DFT results

Calculations on SiF$_{2}$N(CH$_{3}$)$_{2}$* -> SiFN(CH$_{3}$)$_{2}$* + F* on RhSi(011) with the MnP structure, Si-terminated, in the b < a < c setting with RPBE//rev-vdW-DF2 (remark: not checked against measurements) yield an energy of reaction with all species adsorbed separately of -0.15 eV.
Calculations on the gas-phase dissociation SnCl3(OiPr)⁺ → SnCl2(OiPr)⁺ + Cl with ωB97M-V//ωB97X-D3(BJ) (remark: not checked against measurements; the ion is at best metastable) yield an E$_{diss}$ at 0 K of 2.07 eV.
Calculations on an O atom (bonded to 1 In, 1 Ga and 1 Zn; 2.63 Å from the defect) at interstitial H (charge -1; as H on metal; nearest metals Ga at 1.8 Å, In at 2.0 Å, Zn at 2.3 Å, Ga at 2.9 Å and In at 3.2 Å) in amorphous InGaZnO$_{4}$ (a-InGaZnO$_{4}$) with r2SCAN meta-GGA (remark: such values missed their lab check; a learned potential made the glass; usually not the lowest form at this charge; includes a lasting rearrangement of the glass) yield a NQCC C_Q for ¹⁷O of 5.33 MHz and an asymmetry parameter η of the electric field gradient tensor of 0.35.
Calculations on the reaction Al(Me-amd)(CH3)2* → Al(CH3)2* + Me-amd* on Al-terminated θ-CuAl2(001) (Me-amd: N,N'-dimethylacetamidinate) with rev-vdW-DF2 yield a breaking Al-N bond distance at the TS of 3.03 angstrom, a magnitude of the imaginary frequency at the transition state in the rigid-slab approximation of 40 cm-1 and a change in forward activation energy on including zero-point energy of 0.00 eV.